r²SCAN predicts that Sn2AgCuCa (space group I-4m2) has an electrons per atom (filled shells, Sn 5p) of 3.4 and a band centre from the Fermi level (filled shells, Sn 5p) of -2.62 eV. r²SCAN gives Bi2RuZr3Sc3 (space group P-62m) an electrons per atom (filled shells, Bi 6s) of 1.6, a band centre from the Fermi level (filled shells, Bi 6s) of -11.65 eV, an electrons per atom (filled shells, Bi 6p) of 3.7 and a band centre from the Fermi level (filled shells, Bi 6p) of -3.39 eV. r²SCAN gives TiTlHF6 (space group P1) an electrons per atom (filled shells, H 1s) of 0.3, a band centre from the valence band top (filled shells, H 1s) of -7.09 eV, an electrons per atom (filled shells, F 2p) of 5.5 and a band centre from the valence band top (filled shells, F 2p) of -2.92 eV. r²SCAN predicts that Sc8GeSe4S3 (space group R-3m) has an electrons per atom (filled shells, Sc 3d) of 1.9, a band centre from the Fermi level (filled shells, Sc 3d) of -3.30 eV, an electrons per atom (filled shells, Ge 4s) of 1.4, a band centre from the Fermi level (filled shells, Ge 4s) of -9.18 eV, an electrons per atom (filled shells, Ge 4p) of 3.4 and a band centre from the Fermi level (filled shells, Ge 4p) of -2.50 eV. r²SCAN predicts that Rb4CoH6 (space group Im-3m) has an electrons per atom (filled shells, Rb 4p) of 6.0, a band centre from the Fermi level (filled shells, Rb 4p) of -13.30 eV, an electrons per atom (filled shells, Co 3d) of 7.9, a band centre from the Fermi level (filled shells, Co 3d) of -2.10 eV, an electrons per atom (filled shells, H 1s) of 1.4 and a band centre from the Fermi level (filled shells, H 1s) of -3.90 eV. r²SCAN gives Ca6P2NS (space group P2_1/c) an electrons per atom (filled shells, P 3p) of 4.9, a band centre from the Fermi level (filled shells, P 3p) of -2.85 eV, an electrons per atom (filled shells, N 2p) of 4.9, a band centre from the Fermi level (filled shells, N 2p) of -2.86 eV, an electrons per atom (filled shells, S 3p) of 5.4 and a band centre from the Fermi level (filled shells, S 3p) of -4.62 eV. r²SCAN gives VNi5Pt2 (space group Pbam) an electrons per atom (filled shells, V 3d) of 3.9, a band centre from the Fermi level (filled shells, V 3d) of -2.74 eV, an electrons per atom (filled shells, Ni 3d) of 8.8, a band centre from the Fermi level (filled shells, Ni 3d) of -2.08 eV, an electrons per atom (filled shells, Pt 5d) of 9.0 and a band centre from the Fermi level (filled shells, Pt 5d) of -4.34 eV. r2SCAN+rVV10 gives C15H12N2O3 (space group P2_1) an electrons per atom (filled shells, C 2p) of 2.7, a band centre from the valence band top (filled shells, C 2p) of -4.42 eV, an electrons per atom (filled shells, H 1s) of 0.7, a band centre from the valence band top (filled shells, H 1s) of -4.67 eV, an electrons per atom (filled shells, O 2p) of 4.4 and a band centre from the valence band top (filled shells, O 2p) of -3.47 eV. r2SCAN+rVV10 predicts that GaIrBa (space group P4/nmm) has an electrons per atom (filled shells, Ba 5p) of 5.9, a band centre from the Fermi level (filled shells, Ba 5p) of -13.78 eV, an electrons per atom (filled shells, Ir 5d) of 8.2, a band centre from the Fermi level (filled shells, Ir 5d) of -2.46 eV, an electrons per atom (filled shells, Ga 4s) of 1.4 and a band centre from the Fermi level (filled shells, Ga 4s) of -6.33 eV. r²SCAN gives La3ON2 (space group P-3m1) an electrons per atom (filled shells, La 5d) of 1.5, a band centre from the Fermi level (filled shells, La 5d) of -2.87 eV, an electrons per atom (filled shells, La 4f) of 0.2, a band centre from the Fermi level (filled shells, La 4f) of -2.76 eV, an electrons per atom (filled shells, N 2p) of 3.9 and a band centre from the Fermi level (filled shells, N 2p) of -2.71 eV. r²SCAN predicts that TlBa2Ca3Cu4O11 (space group Pmm2) has an electrons per atom (filled shells, Cu 3d) of 9.2, a band centre from the Fermi level (filled shells, Cu 3d) of -2.81 eV, an electrons per atom (filled shells, O 2p) of 5.2 and a band centre from the Fermi level (filled shells, O 2p) of -2.46 eV. r²SCAN gives Ir2TaMg (space group Pmmm) an electrons per atom (filled shells, Ta 5d) of 3.9, a band centre from the Fermi level (filled shells, Ta 5d) of -3.93 eV, an electrons per atom (filled shells, Ir 5d) of 8.1 and a band centre from the Fermi level (filled shells, Ir 5d) of -3.45 eV.